First-principles data

Y2PtAl3 (R-3m) by DFT (PBEsol) => electron-phonon resistivity at 300 K 23.7 μΩ cm
Ti3Mo3IrAl (R3) by DFT (r2SCAN) => electron-phonon resistivity at 300 K 90.7 μΩ cm
NbTiMo2 (F-43m) by DFT (r2SCAN) => electron-phonon resistivity at 300 K 13.4 μΩ cm
Y2PtP (Amm2), with the lattice vectors of Ca2PtP by DFT (r2SCAN) => electron-phonon resistivity at 300 K 60.6 μΩ cm
ScRuNiIn (F-43m) by DFT (PBEsol) => electron-phonon resistivity at 300 K 14.4 μΩ cm
LaCuSi (P-6m2) by DFT (r2SCAN) => electron-phonon resistivity at 300 K 66.3 μΩ cm
TaZn6Al (P4/mmm) by DFT (PBEsol) => electron-phonon resistivity at 300 K 19.0 μΩ cm
NiCuZnAl (P4mm), with the lattice vectors of PdCuZnAl by DFT (PBEsol) => electron-phonon resistivity at 300 K 9.4 μΩ cm
YCu5 (F-43m) by DFT (PBEsol) => electron-phonon resistivity at 300 K 32.5 μΩ cm
TiAlB4 (P6/mmm), 1 + 1 superlattice by DFT (PBEsol) => electron-phonon resistivity at 300 K 10.8 μΩ cm
TiTaNbC3 (P4mm), with the lattice vectors of VTaNbC3 by DFT (r2SCAN) => electron-phonon resistivity at 300 K 19.8 μΩ cm
LaGa3Al2 (P-3m1) by DFT (PBEsol) => electron-phonon resistivity at 300 K 17.1 μΩ cm
CdNi2Ga (P4/mmm), with the lattice vectors of MgNi2Ga by DFT (r2SCAN) => electron-phonon resistivity at 300 K 8.6 μΩ cm
VWRh6 (P4/mmm) by DFT (r2SCAN) => electron-phonon resistivity at 300 K 11.3 μΩ cm
SrMgAu2Ge2 (P-3m1) by DFT (r2SCAN) => electron-phonon resistivity at 300 K 42.7 μΩ cm
TiNiCuAl (P63mc) by DFT (PBEsol) => electron-phonon resistivity at 300 K 52.6 μΩ cm
AuNi5Sn2 (I4/mmm) by DFT (PBEsol) => electron-phonon resistivity at 300 K 21.5 μΩ cm
ZrZnAl2 (P4/mmm) by DFT (r2SCAN) => electron-phonon resistivity at 300 K 6.5 μΩ cm
LaMg2Ag4 (I4/mmm), with the lattice vectors of SrMg2Ag4 by DFT (PBEsol) => electron-phonon resistivity at 300 K 19.2 μΩ cm
IrRh3 (I4/mmm) by DFT (r2SCAN) => electron-phonon resistivity at 300 K 6.3 μΩ cm
W3Mo5 (C2) by DFT (r2SCAN) => electron-phonon resistivity at 300 K 5.7 μΩ cm
Ni3Zn3Si (R-3m) by DFT (r2SCAN) => electron-phonon resistivity at 300 K 19.5 μΩ cm
PtPd2Au (P4/mmm), with the lattice vectors of PtPd2Cu by DFT (PBEsol) => electron-phonon resistivity at 300 K 4.3 μΩ cm
Ba2Zn3 (Immm), with the lattice vectors of Ca2Zn3 by DFT (PBEsol) => electron-phonon resistivity at 300 K 50.0 μΩ cm
Mg2Hf4CN (P-3m1) by DFT (PBEsol) => electron-phonon resistivity at 300 K 23.9 μΩ cm
cubic ReO3 (Pm-3m), +1.5% uniaxial strain along [111], other dimensions held by DFT (PBEsol) => electron-phonon resistivity at 300 K 5.6 μΩ cm [lab value: unstrained ReO3 (Pm-3m): resistivity = 10 μΩ cm (300 K)]
ZrVNb2N4 (P3m1) by DFT (r2SCAN) => electron-phonon resistivity at 300 K 40.7 μΩ cm
MoVC2 (P63/mmc) by DFT (r2SCAN) => electron-phonon resistivity at 300 K 52.3 μΩ cm
TiW3 (Cmcm) by DFT (r2SCAN) => electron-phonon resistivity at 300 K 11.6 μΩ cm
CaPd3Ge (P4mm) by DFT (r2SCAN) => electron-phonon resistivity at 300 K 9.6 μΩ cm
SrAu3Ag2 (P6/mmm) by DFT (r2SCAN) => electron-phonon resistivity at 300 K 14.8 μΩ cm
LaAu2Pt3 (Cmmm) by DFT (r2SCAN) => electron-phonon resistivity at 300 K 28.9 μΩ cm